DFT results

Calculations on ordered W₀.₅Mo₀.₅Se₀.₅Te₁.₅ (P3m1, no. 156) (+2.4% isotropic strain within the (0001) plane) with rev-vdW-DF2 (remark: doubtful) yield an energy relative to the unstrained cell of 13.02 meV/atom.
With PBE, we obtain for AuAgCl₂ (R3̄m, no. 166) a volume of 22.0 Å³/atom.
Calculations on PbNbO3 (Pm-3m) with PBE yield a density of 8.483 g/cm³, a mean distance to the nearest neighbour of 2.211 Å, a lattice constant a of 4.084 Å and a mean distance from the Nb site to its 6 nearest neighbours of 2.042 Å.
Calculations on Au₂Sc (I4/mmm, no. 139) with LDA yield a density of states within about 0.2 eV of the Fermi level of 0.375 states/eV per atom and a mean Fermi velocity of 5.638 10⁵ m/s.
With PET-MAD-S 1.6 (machine-learned potential), we obtain for SnAuCu₂ (F4̄3m, no. 216) a lowest optical phonon at the zone centre (negative if imaginary) of 77.56 cm⁻¹.
With LDA, we obtain for ordered Sr₀.₅Ca₀.₅ZrO₃ (P4/mmm, no. 123) a density of 4.940 g/cm³, a mean distance to the nearest neighbour of 2.212 Å, a lattice constant a of 5.780 Å, a lattice constant c of 4.086 Å and a mean distance from the Zr site to its 6 nearest neighbours of 2.043 Å.
Calculations on Al3PAs2 (P3m1) (-3% uniaxial strain along [11-20]) with AM05 yield a calculated smallest direct gap of 1.842 eV.
Calculations on MoHfN₂ (P3̄m1, no. 164) (P = 7.5 GPa) with AM05 yield a volume of 10.4 Å³/atom.
Calculations on ordered Sn₀.₅Ge₀.₂₅Si₀.₂₅O₂ (Cmmm, no. 65) (-0.5% isotropic strain within the (010) plane) with PBEsol yield a lowest optical phonon at the zone centre (negative if imaginary) of 117.2 cm⁻¹, a mean electronic relative permittivity of 4.297 and a long-wavelength refractive index (mean over directions) of 2.073.
Calculations on Sc₄BN₅ (R3̄m, no. 166) with PBE yield a density of states within about 0.2 eV of the Fermi level of 0.013 states/eV per atom.
With r2SCAN, we obtain for NbIrAl2 (I-4m2) a density of states within about 0.2 eV of the Fermi level of 0.574 states/eV per atom and a mean Fermi velocity of 3.632 10⁵ m/s.
With PBEsol, we obtain for a two-dimensional crystal of hafnium(IV) selenide an ionization energy of 5.48 eV.
With PBEsol, we obtain for Cu₄Pt (Immm, no. 71) a longest distance from Pt to its first shell of neighbours of 2.664 Å.
Calculations on MgGa2GeN4 (Pmm2) with PBEsol+D3 yield a bulk modulus of 160 GPa.
Calculations on NbTa₃TiC₅ (Imm2, no. 44) (-0.75% [001] uniaxial strain) with WC yield a density of states within about 0.2 eV of the Fermi level of 0.308 states/eV per atom.
Calculations on MnNbO4 (P2/c) with r2SCAN (remark: not the ground state) yield a volume of 10.9 Å³/atom.